{"formula": "a-GaZnO (Ga:Zn = 5:1)", "case": "O atom (neighbours Ga at 1.81 Å (which has 4 O), Ga at 1.90 Å (4 O), Zn at 1.93 Å (3 O); 2.77 Å from the defect) at an O vacancy holding one H (charge +1; as H on metal; the missing O was bonded to 2 Ga and 1 Zn; nearest metals Ga at 1.6 Å, Zn at 2.3 Å, Ga at 2.8 Å, Ga at 2.8 Å and Ga at 3.2 Å)", "xc": "HSE06 ΔSCF on r²SCAN geometries", "remark": "not checked against measurements; a learned potential made the glass; without the cell's charged background, about 0.2 eV higher per unit of positive charge", "core-level O 1s binding-energy shift (relative to its element's mean in the defect-free film) [eV]": 0.68}
{"formula": "4H-SiC", "case": "O_i-Sc_Si associate, lowest-energy configuration for each charge state", "xc": "HSE", "remark": "not checked against measurements", "lowest principal value of the elastic dipole (positive if it expands the crystal) (charge 0) [eV]": 10.7, "middle principal value of the elastic dipole (positive if it expands the crystal) (charge 0) [eV]": 26.4, "highest principal value of the elastic dipole (positive if it expands the crystal) (charge 0) [eV]": 44.2}
{"formula": "monoclinic ZrO2", "sg": "P21/c", "case": "Tc_Zr, net magnetization 0 μB (q = +3), 1 μB (q = +2)", "xc": "r²SCAN", "remark": "such values missed their lab check", "relaxation energy (charge +3, from the geometry of charge +2) [eV]": 0.66, "Huang Rhys factor (charge +3, from the geometry of charge +2)": 14, "effective phonon energy (charge +3, along the +3/+2 configuration coordinate) [meV]": 38, "relaxation energy (charge +2, from the geometry of charge +3) [eV]": 0.76, "Huang Rhys factor (charge +2, from the geometry of charge +3)": 16, "effective phonon energy (charge +2, along the +3/+2 configuration coordinate) [meV]": 39}
{"formula": "bixbyite In2O3", "sg": "Ia-3", "case": "As on O's site, charge +2, spin 1/2, about C1 symmetry, nucleus: In with 5 O at 2.08 to 2.22 Å and 1 As at 2.70 Å, 2.7 Å from the atom with the most spin", "xc": "DD-PBE0 on HSE06 geometries", "remark": "this charge is never the stable one; the isotropic part lacks core polarization", "isotropic ¹¹⁵In hyperfine coupling a [MHz]": 37.3, "axial ¹¹⁵In hyperfine coupling b (A∥ = a + 2b) [MHz]": 14.9}
{"formula": "H-terminated Ge(111) with one H per top-layer Ge atom", "case": "etch step (*Ge)3GeBr + H2O(g) → (*Ge)2GeBr(OH) + *GeH (H2O breaking the Ge-Ge back bond), A = 1.25 nm² per surface cell", "xc": "r²SCAN+rVV10", "remark": "not checked against measurements", "adsorption energy before reaction (negative if bound) [eV]": -0.21, "reaction energy (from the separated reactants to the product) [eV]": 0.84}
{"formula": "zinc-blende GaSb", "case": "Si_Sb, charge -1, Td symmetry, local vibrational mode: the only one, 3-fold degenerate", "xc": "r²SCAN", "share of the mode's kinetic energy (on the defect's Si)": 0.80, "share of the mode's kinetic energy (on a Ga 2.43 Å from the defect's Si, the highest in share of 4 such)": 0.05, "share of the mode's kinetic energy (on a Ga 2.43 Å from the defect's Si, the 2nd highest in share of 4 such)": 0.05, "share of the mode's kinetic energy (on a Ga 2.43 Å from the defect's Si, the 3rd highest in share of 4 such)": 0.05, "share of the mode's kinetic energy (on a Ga 2.43 Å from the defect's Si, the 4th highest in share of 4 such)": 0.05}
{"formula": "hydroxylated α-Al2O3(0001), with 15.3 bridging OH per nm²", "case": "reaction O-H* + BF3 → O-BF2* + HF (first ligand exchange), 1.37 nm² cell", "xc": "transition-state theory on HSE06-D3(BJ)//r²SCAN+rVV10", "remark": "r2SCAN+rVV10 missed its lab check on barriers; a higher saddle may lie on the way; the products lie above the transition state", "log10 of the rate of crossing the barrier in s⁻¹ (from the gas at 1 Torr, per free site, 400 °C)": 3.1, "log10 of the rate constant of crossing the barrier in s⁻¹ (from the adsorbed state, 100 °C)": -2.5, "log10 of the rate constant of crossing the barrier in s⁻¹ (from the adsorbed state, 200 °C)": 0.8, "log10 of the rate constant of crossing the barrier in s⁻¹ (from the adsorbed state, 300 °C)": 2.9, "log10 of the rate constant of crossing the barrier in s⁻¹ (from the adsorbed state, 400 °C)": 4.5}
{"formula": "Cu", "sg": "Fm-3m", "case": "(100) cleavage through a layer of substitutional Ga on Cu sites, 3.92 Ga atoms/nm² (1 per 4 primitive surface cells), charge-neutral supercell, cleaved between atomic layers 1.79 Å apart", "xc": "r²SCAN", "remark": "this method missed its lab check", "change in the relaxed work of separation per Ga atom (its segregation energy from the crystal to the new surface, negative if it embrittles) [eV]": -0.45, "relative change in the relaxed work of separation (from the pure crystal's) [%]": -8.1}
{"formula": "NbSi2", "sg": "P6222", "case": "Zn diffusion by exchange with a vacancy, occupying the Si lattice site, associated with a missing Si atom", "xc": "r²SCAN", "remark": "this method missed its lab check", "activation energy of diffusion at a fixed vacancy concentration [eV]": 0.83}
{"formula": "amorphous SiO2 with 4.1 OH per nm²", "case": "loss peak (mostly the O-H stretch of weakly hydrogen-bonded OH bonded to Si; the lower in wavenumber of 2 such) in the infrared difference spectrum (after less before, reacting groups only, field normal to the surface, 20 cm-1 line width) of the step O-H* + O-HfBr3* → (O)2HfBr2* + HBr (earlier: HfBr4 binds at O-H and loses Br as HBr), 1.5 nm² cell", "xc": "r²SCAN+rVV10", "remark": "such values missed their lab check in r2SCAN+rVV10; one small patch, and a learned potential made the glass; the product may have lower forms", "harmonic wavenumber [cm-1]": 3699}
{"formula": "S(O)2(OH)(OOH) + Si(GeH3)4 reaction yielding H2SO4 + Si(GeH3)3(OGeH3) in water", "case": "in pure water, 1 M undissociated molecules, continuum solvation only", "xc": "DLPNO-CCSD(T)/CBS//B3LYP-D4 plus ωB97M-V/SMD solvation", "remark": "checked against only a few measurements", "Gibbs energy of reaction at 25 °C [kJ/mol]": -425.0}
{"formula": "orthorhombic (Pca2_1) HfO2(001) ferroelectric capacitor with O-terminated RuO2(100) electrodes at zero bias", "case": "8 cation planes thick, rutile RuO2 strained to fit the film, abrupt single-domain model, polarization counted from cubic fluorite, polarized from bottom to top, with one O moved from the film's outermost layer into the electrode at the bottom interface, one per 79 Å², neutral cell", "xc": "RPBE on r²SCAN+rVV10 geometries", "remark": "the same calculation in r2SCAN+rVV10 missed its lab check; an electrode reconstructed", "energy to move that O into the electrode [eV]": 3.75}
{"formula": "reaction MoO2(acac)2* → MoO2(acac)* + acac* on Mo(110) precovered with 4.6 H per nm²", "case": "1.75 nm² cell, acac: acetylacetonate", "xc": "harmonic transition-state theory on optB88-vdW//rev-vdW-DF2", "remark": "the same calculation in rev-vdW-DF2 missed its lab check on clean surfaces' barriers; the barrier may be too high, as the path starts above the reactants' lowest state; only an estimate, as no saddle converged; may be too fast, as any rise to the separated fragments isn't counted; further bonds break past the saddle", "log10 of the reaction probability per collision from the gas (300 °C, if the layer doesn't block it)": 0.0}
{"formula": "gas-phase reaction Rh(CH2CHCH2)(CO)2 + HBr → RhBr(CO)2 + CH3CHCH2", "xc": "PBE0-D3(BJ)//ωB97X-D3(BJ)", "remark": "the same calculation in ωB97M-V missed its lab check on activation energies", "activation enthalpy at 298 K (from separated reactants, singlet path) [kJ/mol]": 32.1}
{"formula": "amorphous Al2SiO5", "case": "reaction Si-O + HCl → Si-Cl + H-O of one molecule with one Si-O bond, at one 1.59 Å bond picked as typical, with the attacked Si bonded to 4 O, and the leaving O to 1 Si and 1 Al at an angle of 143° to the bond", "xc": "PBE0-D3(BJ) on r²SCAN+rVV10 geometries", "remark": "a learned potential made the glass", "calculated gap of the cell at Γ (before the molecule comes) [eV]": 6.47}
{"formula": "amorphous Ga-Zn oxide (Ga:Zn = 1:1)", "case": "Ga atom (bonded to 4 O; 3.05 Å from the defect) at an O vacancy (charge 0; the missing O was bonded to 2 Ga and 1 Zn; nearest metals Ga at 1.7 Å, Zn at 1.9 Å, Ga at 2.9 Å, Ga at 3.0 Å and Ga at 3.6 Å)", "xc": "r²SCAN", "remark": "such values missed their lab check; a learned potential made the glass; includes a lasting rearrangement of the glass", "quadrupole coupling C_Q of ⁷¹Ga [MHz]": -18.8, "field-gradient asymmetry η": 0.61}
{"formula": "gas-phase reaction HfH3I + H2 → HfH4 + HI", "xc": "PBE0-D3(BJ)//ωB97X-D3(BJ)", "remark": "the same calculation in ωB97M-V missed its lab check on transition metals' reaction enthalpies", "reaction enthalpy at 298 K [kJ/mol]": 191.5}
{"formula": "cubic diamond (C)", "case": "Mg_i, charge state -2", "xc": "HSE", "remark": "from a small supercell, whose images affect the defect strongly", "distance from Mg to C (the 4th nearest C) [Å]": 1.90, "stretching force constant between Mg and C (the 4th nearest C) [eV/Å²]": 16.7, "distance from Mg to C (the 5th nearest C) [Å]": 2.02, "stretching force constant between Mg and C (the 5th nearest C) [eV/Å²]": 9.5, "distance from Mg to C (the 6th nearest C) [Å]": 2.03, "stretching force constant between Mg and C (the 6th nearest C) [eV/Å²]": 8.6}
{"formula": "a-InGaO (In:Ga = 1:5)", "case": "Ga atom (bonded to 4 O; 3.12 Å from the defect) at an O vacancy (charge +2; the missing O was bonded to 4 Ga; nearest metals Ga at 2.2 Å, Ga at 2.3 Å, Ga at 3.1 Å, Ga at 3.1 Å and Ga at 3.1 Å)", "xc": "LAK on r²SCAN geometries", "remark": "such values missed their lab check; a learned potential made the glass; includes a lasting rearrangement of the glass", "quadrupole coupling C_Q of ⁷¹Ga [MHz]": 21.8}
{"formula": "a-GaZnO (Ga:Zn = 2:1)", "case": "Zn atom (bonded to 4 O; 3.52 Å from the defect) at an O vacancy (charge +2; the missing O was bonded to 2 Ga and 2 Zn; nearest metals Ga at 2.1 Å, Zn at 2.2 Å, Ga at 2.4 Å, Ga at 3.5 Å and Zn at 3.5 Å)", "xc": "r²SCAN", "remark": "not checked against measurements; a learned potential made the glass; includes a lasting rearrangement of the glass; without the cell's charged background, about 0.2 eV higher per unit of positive charge; with the core hole its sign may differ", "initial-state Zn 1s binding-energy shift (relative to its element's mean in the defect-free film) [eV]": 0.69, "initial-state Zn 1s binding-energy shift (relative to the same atom without the defect) [eV]": -0.14}
{"formula": "Si0.5Ge0.5(100)-(2×1):H (one H per dimer atom)", "case": "etch step (*GeH)(*Si)2Si(OH) + H2O(g) + H2O(g) → (*GeH)(*Si)Si(OH)2 + *SiH + H2O(g) (H2O breaking the Si-Si back bond, with a second H2O as the proton's relay), Si site, nearest neighbors before the step: O 1.66 Å, Si 2.35 Å, Si 2.36 Å, Ge 2.47 Å, bond broken: 2.36 Å, cell area: 1.22 nm²", "xc": "HSE06-D3(BJ)//r²SCAN+rVV10", "remark": "r2SCAN+rVV10 missed its lab check on barriers; one random arrangement of the alloy", "activation barrier (from the adsorbed state) [eV]": 1.65, "transition-state energy (relative to the separated reactants) [eV]": 0.75, "reverse barrier (from the adsorbed products) [eV]": 1.43}
{"formula": "In interstitial near the amorphous HfO2/amorphous In3GaZn2O8 interface", "case": "0.7 Å into the amorphous In3GaZn2O8 from interface 1, bonded to 5 O at charge +3, bonded to 1 Hf + 3 O + 1 Zn at charge +1, Fermi level at the VBM of amorphous In3GaZn2O8, against tetragonal In", "xc": "HISS", "remark": "one site in one model; a hybrid's energy for a metal is a doubtful reference; not checked against measurements", "formation energy (charge +3) [eV]": -7.04, "formation energy (charge +2) [eV]": -3.58, "formation energy (charge +1) [eV]": -1.22}
{"formula": "metal-ferroelectric-metal stack of (001)-oriented P4mm BaTiO3 and Pt(001) electrodes at zero bias", "case": "17 cation monolayers, BaO terminal planes, fcc Pt electrodes at the film's in-plane lattice, atomically sharp monodomain model, top-interface terminating cations all swapped for Pb", "xc": "RPBE on r²SCAN+rVV10 geometries", "remark": "not checked against measurements", "difference between the polarities in the two interfaces' mean electron barrier (polarized up minus down) [eV]": -0.34, "energy difference between the polarities (polarized up minus down) [J/m²]": 0.55}
{"formula": "the reaction MoF5(g) + 13 SiHCl3(g) → MoSi2(s) + 27/4 SiCl4(g) + 4 SiCl3F(g) + 1/4 SiF4(g) + 13/2 H2(g)", "xc": "RPBE//rev-vdW-DF2", "remark": "this method missed its lab check, putting depositions too far uphill", "electronic reaction energy [eV]": -5.48, "reaction free energy with each gas at 1 bar (200 °C) [eV]": -6.46, "reaction free energy with each gas at 1 bar (300 °C) [eV]": -6.62, "reaction free energy with each gas at 1 bar (400 °C) [eV]": -6.78}
{"formula": "a shorted capacitor of polar (Pca21) Hf0.5Zr0.5O2 (111) between Ir(111) electrodes", "case": "6 cation planes thick, ordered alloy, fcc Ir strained to fit the film, abrupt single-domain model, polarization counted from cubic fluorite, with 1/2 O added and 1/2 H added for each outermost cation at its top interface, polarized toward the top interface", "xc": "PBEsol on r²SCAN+rVV10 geometries", "remark": "not checked against measurements", "out-of-plane electric field in the film (negative if it opposes the polarization) [MV/cm]": 4.2}
{"formula": "monoclinic HfO2", "sg": "P21/c", "case": "Sn on Hf's site next to Ta on Hf's site, charge 0, spin 1/2, about C1 symmetry, nucleus: Hf with 7 O at 2.05 to 2.24 Å, 3.96 Å from the atom with the most spin", "xc": "PBEsol on HSE06 geometries", "remark": "this charge is never the stable one", "net spin on the atom (in its Voronoi cell) [electrons]": 0.007}
{"formula": "Ta", "sg": "Im-3m", "case": "V_Ta at the ⟨100⟩ edge dislocation, b = ⟨100⟩, ξ ∥ ⟨011⟩, (011) glide plane, defect repeated periodically every 9.3 Å along the line", "xc": "GGA-PBEsol", "remark": "the same calculation in r2SCAN missed its lab check", "binding energy to the dislocation (positive if they attract) [eV]": 2.70}
{"formula": "clean W(110) surface", "case": "N atom (bonded to 2 N, and to W of the surface) of intact adsorbed benzotriazole, surface concentration Γ = 0.88 nm⁻²", "xc": "PBEsol ΔSCF on r²SCAN+rVV10 geometries", "remark": "not checked against measurements", "core-level N 1s binding-energy shift (relative to N bonded to 2 N in gaseous benzotriazole, after adding the adsorbate-free surface's work function) [eV]": -1.99}
{"formula": "RhAl", "sg": "Pm-3m", "case": "Rh vacancy diffusion, self-diffusion, μ limits set by elemental reference phases or by vacancy formation energy reaching zero, no competing compounds included", "xc": "optB86b-vdW on r²SCAN geometries", "remark": "the same calculation in r2SCAN missed its lab check; diffusion in real samples may be far faster", "activation energy of diffusion with equilibrium vacancies (Rh-rich) [eV]": 5.06, "activation energy of diffusion with equilibrium vacancies (Al-rich) [eV]": 3.33}
{"formula": "calcium and niobium co-doped HfO2, antipolar orthorhombic phase (Pbca), at 3.12% and 6.25% of cation sites, respectively", "case": "relaxed lattice parameters and positions (zero stress), one Hf29Nb2CaO64 SQS, no configurational averaging", "xc": "LDA", "remark": "not checked against measurements", "shortest edge of the pseudocubic cell [Å]": 4.947, "middle edge of the pseudocubic cell [Å]": 5.003, "longest edge of the pseudocubic cell [Å]": 5.177}
{"formula": "α-quartz GeO2", "sg": "P3121", "case": "V_O-Al_Ge associate, charge 0, spin 1/2, about C1 symmetry, nucleus: Ge with 4 O at 1.73 to 1.75 Å, 3.17 Å from the atom with the most spin", "xc": "r²SCAN on HSE06 geometries", "remark": "the isotropic part lacks core polarization", "isotropic ⁷³Ge hyperfine coupling a [MHz]": -26.7, "axial ⁷³Ge hyperfine coupling b (A∥ = a + 2b) [MHz]": -1.11}
{"formula": "reaction IrCp(CO)2* → IrCp(CO)* + CO* on Ir(111) precovered with 5.6 CO per nm²", "case": "lateral cell area: 1.61 nm²", "xc": "rev-vdW-DF2", "remark": "this method missed its lab check on clean surfaces' barriers; an adsorbate's ring lies on the surface, and has nearly left its metal", "activation barrier from the adsorbed reactant [eV]": 0.21}